According to RPBE//r2SCAN+rVV10, the reaction O-H* + MgCp2 → O-Mg(C5H5)* + CpH (first ligand exchange) on hydroxylated monoclinic HfO2(-111) surface bearing 2.3 terminal OH and 2.3 bridging OH per nm² (computational cell spanning 1.31 nm^2) (remark: not checked against measurements; other bonds change too) has a reaction energy with reactants and products at infinite separation of -0.52 eV, a relative energy of the adsorbed product state before desorption (separated reactants = 0) of -0.05 eV and an energy required to desorb the gaseous product of -0.47 eV.
According to ωB97M-V/SMD//B3LYP-D4, HF2⁻-induced Si-H bond rupture in the SiH(GeH3)2-H cluster of SiGe, with NH4⁺, in water (associative mechanism, 3 additional explicit waters, preformed etchant complex at 1 mol/L) (remark: this method missed its lab check) has an electronic energy ΔE of the prereaction complex referenced to the free reactants of -25.4 kJ mol⁻¹, an electronic energy of the first saddle point (Si–F bond making with 2 H transfers) relative to the separated-reactant asymptote of 19.0 kJ mol⁻¹, an electronic energy of INT (adduct) relative to infinitely separated reactants of 6.1 kJ mol⁻¹, a second-transition-state electronic energy ΔE measured from the isolated reactants (Si–H bond scission accompanied by H transfer) of 35.8 kJ mol⁻¹ and a product complex (PC) electronic energy relative to infinitely separated reactants of -81.8 kJ mol⁻¹.
At the harmonic transition-state theory on rev-vdW-DF2 level, the reaction Ni(EtCp)* → Ni(cyclo[C(CHCH3)CHCHCHCH])* + H* on Al-terminated NiAl(100) (remark: this method missed its lab check on barriers) shows a 200 °C forward rate constant, log10(k/s⁻¹) of 6.4, a 300 °C forward rate constant, log10(k/s⁻¹) of 7.3, a 400 °C forward rate constant, log10(k/s⁻¹) of 8.0 and a base-10 logarithm of the per-site reverse rate constant in s⁻¹ at 300 °C and unit coverages of 4.2.
At the RPBE//rev-vdW-DF2 level, the reaction RuCp2(g) + 8/3 HCHO(g) → Ru(s) + 5 C2H2(g) + 8/3 CO(g) + 8/3 H2(g) (remark: this method missed its lab check, putting depositions too far uphill) shows a reaction energy without zero-point or thermal corrections of 10.64 eV, a ΔG_rxn (200 °C, each gas at 1 bar) of 4.77 eV, a ΔG_rxn (300 °C, each gas at 1 bar) of 3.73 eV and a ΔG_rxn (400 °C, each gas at 1 bar) of 2.68 eV.
At the optB88-vdW//rev-vdW-DF2 level, the reaction Cu(CH3N(CH2)CH2CH(CH3)O)(dmap)* → Cu(dmap)* + CH3N(CH2)CH2CH(CH3)O* on Al/Cu-terminated θ-CuAl2(101) (dmap: 1-dimethylamino-2-propoxide) (remark: the same calculation in rev-vdW-DF2 missed its lab check; the surface itself rearranges; no saddle was found on the path) shows a proposed-path barrier height above the adsorbed initial state of 0.00 eV.
According to HISS, substitutional tin adjacent to a nitrogen interstitial defect in c-Si (μ_tot(q = 0) = 1 μB, μ_tot(q = -1) = 0 μB, q = 0 in a metastable atomic configuration) (remark: such values missed their lab check) has a PL band width W(0 K) for hole capture by the -1 state of 0.17 eV.
At the HSE level, strontium at the aluminum position in wurtzite AlN (charge 0, spin 1/2, about Cs symmetry, nucleus: N with 4 Al at 1.85 to 1.90 Å, 2.73 Å from the atom with the most spin, mean of 2 alike) shows a N_p↑ − N_p↓ in the atom's PAW sphere of 0.040 electrons.
According to ωB97M-V/C-PCM//B3LYP-D4, the joint attack of H3PO4 and H3O⁺ in water that cleaves the Si–O bond of Si(OH)3-OGe(OH)3 (a molecular model of SiGe oxide) (associative mechanism, 3 additional explicit waters, preformed etchant complex at 1 mol/L) (remark: this method missed its lab check) has a ΔG_RC relative to isolated reactants (T = 25 °C) of 39.9 kJ mol⁻¹, a relative Gibbs energy of intermediate 1 (adduct, 25 °C, separated reactants = 0) of 46.0 kJ mol⁻¹, a ΔG‡(TS2, H transfer) measured from the separated reactants at 25 °C of 70.4 kJ mol⁻¹, a relative free energy at 25 °C of the adduct formed as the second intermediate, with the sum of the isolated reactants set to zero of 65.6 kJ mol⁻¹ and a ΔG of the product complex vs. separated reactants (25 °C) of 36.3 kJ mol⁻¹.
At the PBE0-D3(BJ)//ωB97X-D3(BJ) level, the protolytic elimination of H2 from SiH2I2 + (CH3)3CNH2 to form SiHI2NHC(CH3)3 in the gas phase shows a reaction enthalpy ΔH_r (298 K) of -58.3 kJ mol⁻¹.
At the DD-PBE0 on HSE06 geometries level, niobium at the zirconium position adjacent to a fluorine interstitial defect in monoclinic ZrO2 (charge +1, spin 1/2, about C1 symmetry, nucleus: Zr with 7 O at 2.07 to 2.29 Å and 1 F at 2.25 Å, 2.22 Å from the atom with the most spin) (remark: a lower, rearranged state exists; the isotropic part is numerically unsure by about 3 MHz; the isotropic part lacks core polarization) shows an isotropic ⁹¹Zr HFCC of 3.33 MHz.
According to RPBE at r2SCAN's lattice, carbon at the aluminum position adjacent to yttrium at the aluminum position in α-Al2O3 (C1 geometry, q = -1) (remark: the structure may be metastable in r2SCAN) has a mean C–O distance (defect C to 2 O neighbours) of 1.479 Å.
According to r²SCAN, GaN:Zr (P63mc, [Zr] = 2.7×10²¹ cm⁻³, 6.25% of Ga sites) (neutral dopants in a periodic supercell, undoped r2SCAN lattice parameters, without SOC) (remark: the same calculation in HSE06 missed its lab check; dopant states pin the Fermi level, so the carrier count is an estimate) has a ΔE_BM (pristine host, rigid-band model, equal electron density) of 1.797 eV, an optical effective mass m*_opt from rigidly filling the undoped host's conduction band with as many electrons of 0.527 m_e and an unscreened plasma energy of the undoped host in the rigid-band approximation at the same electron concentration of 2.13 eV.
At the RPBE//rev-vdW-DF2 level, the reaction Ni(EtCp)2(g) + 2 CH3OH(g) → Ni(s) + 2 HCHO(g) + 7 C2H2(g) + 4 H2(g) (remark: this method missed its lab check, putting depositions too far uphill) shows a reaction energy without zero-point or thermal corrections of 16.91 eV, a ΔG_rxn (200 °C, each gas at 1 bar) of 8.19 eV, a ΔG_rxn (300 °C, each gas at 1 bar) of 6.71 eV and a ΔG_rxn (400 °C, each gas at 1 bar) of 5.22 eV.
At the rev-vdW-DF2 level, the elementary step CH3CH2OH* → CH3CHOH* + H* on the Ir(111) surface precovered by 2.5 Me-amd nm⁻² (1.61 nm² cell, Me-amd: N,N'-dimethylacetamidinate) shows a carbon-hydrogen distance in the activated complex (bond being broken) of 1.53 Å, an imaginary frequency of the transition state (magnitude, rigid slab) of 778 cm^-1, a total net Bader charge of the adsorbed species in the TS geometry of -0.02 e and a ΔE_ZPE‡ for the forward reaction of -0.16 eV.
According to r2SCAN+rVV10//rev-vdW-DF2, SiH3Cl adsorbed on Si-terminated IrSi(011) (axes b < a < c) precovered with 7.6 Si per nm² (1.57 nm² cell) (remark: the same calculation in rev-vdW-DF2 missed its lab check on clean surfaces; an adsorbed state may be short-lived) has a ΔΔE_ads vs. clean surface (positive = weaker binding) of 0.05 eV.
According to r²SCAN, magnesium at the tantalum position in Ta2N (P-31m) has a QTAIM atomic charge q(Mg) of 1.65 e, a magnetic moment on the Mg atom of 0 μ_B, a relaxation volume ΔV_rel of -0.3 Å3 and a minimum Mg-N distance of 2.19 Å.
At the rev-vdW-DF2//r2SCAN+rVV10 level, the ligand transfer F* + HBr → Br* + HF, which hands Br to a top In atom (originally bonded to 3 O and 3 F) on surface-fluorinated bixbyite In2O3(111) (F coverage: 3.4 atoms/nm²) (in-plane supercell area: 1.78 nm2) (remark: not checked against measurements) shows a ΔE (separated reactants → separated products) of -0.54 eV, a reaction energy with products still adsorbed, relative to the separated reactants of -1.02 eV and an energy change on desorption of the gaseous product of 0.48 eV.
According to r²SCAN, antisite silicon on the carbon sublattice adjacent to a carbon vacancy defect in 4H-SiC (both on k sites of C, spin moment 0 μB in charge state +2 and 1 μB in charge state +1) (remark: such values missed their lab check) has an E(q = +2, R_eq of q = +1) − E(q = +2, R_eq of q = +2) of 0.46 eV, a Huang–Rhys factor in charge state +2, starting from the geometry of charge state +1 of 12, an effective phonon energy ħΩ in charge state +2, along the +2/+1 configuration coordinate of 34 meV, an E(q = +1, R_eq of q = +2) − E(q = +1, R_eq of q = +1) of 0.49 eV, a Huang–Rhys factor in charge state +1, starting from the geometry of charge state +2 of 12 and an effective phonon energy ħΩ in charge state +1, along the +2/+1 configuration coordinate of 35 meV.
According to collision-limit rate theory on r2SCAN-D4//ωB97X-D3(BJ), the gas-phase protonolysis CuI + HN(CH3)2 → Cu(N(CH3)2) + HI (remark: the same calculation in ωB97M-V missed its lab check on rates; no saddle was found, and the real rate may be far lower; the pair may be trapped as a complex) has a log10 rate constant (upper bound, cm3 molecule-1 s-1, 100 °C, high-P limit) of -33.5, a log10 rate constant (upper bound, cm3 molecule-1 s-1, 200 °C, high-P limit) of -28.4, a log10 rate constant (upper bound, cm3 molecule-1 s-1, 300 °C, high-P limit) of -25.1 and a log10 rate constant (upper bound, cm3 molecule-1 s-1, 400 °C, high-P limit) of -22.7.
According to optB88-vdW//rev-vdW-DF2, the elementary step ZrF4(ads) + AlCl3(ads) → AlCl3F(ads) + ZrF3(ads) on Al-terminated D0_23 ZrAl3(110) (remark: the same calculation in rev-vdW-DF2 missed its lab check) has an E_TS − E_IS, with the reactants adsorbed separately as the initial state of 1.25 eV.
At the HSE06 ΔSCF on r2SCAN geometries level, a Zn atom (neighbours O at 1.84, 1.92 and 1.93 Å; nearest metal Zn at 2.79 Å; 2.15 Å from the defect) at an O vacancy (charge +2; the missing O was bonded to 2 In and 2 Zn; nearest metals Zn at 2.2 Å, In at 2.5 Å, Zn at 2.6 Å, In at 2.6 Å and Zn at 3.3 Å) in amorphous In-Zn-O with In:Zn = 1:2 (remark: not checked against measurements; a learned potential made the glass; without the cell's charged background, about 0.2 eV higher per unit of positive charge) shows a Zn 2p chemical shift in binding energy, referenced to the average of all Zn sites in the defect-free film of 0.93 eV.
At the LAK on r2SCAN geometries level, an O atom (bonded to 2 In and 2 Ga at 1.88 to 2.46 Å) in amorphous In-Ga-O with In:Ga = 2:1 (sample 7, generated by quenching, no defect introduced) (remark: such values missed their lab check; a learned potential made the glass) shows a ¹⁷O NMR quadrupolar coupling parameter C_Q of 3.40 MHz.
At the r²SCAN level, Mg diffusion along the Σ19 (331)[1-10] symmetric tilt grain boundary in fcc Al (remark: this method missed its lab check) shows a ΔE_seg (reference: most stable solute site in bulk Al, negative = segregation favored) of -0.27 eV.
According to LDA, wurtzite-structure Al0.67Sc0.33N containing 8.33 at.% calcium and 8.33 at.% silicon relative to total cations (stress-free, one Al24Sc16Si4Ca4N48 SQS, homogeneous ferroelectric reversal along the path through the layered-hexagonal nonpolar reference) (remark: not checked against measurements) has an energy barrier for polarization reversal of 75.2 meV per formula unit, an energy of the switched state referenced to the as-built state, dopants staying on the same sites of 6.6 meV per formula unit and a P_s along c (ΔP/2) of 105.6 μC cm⁻².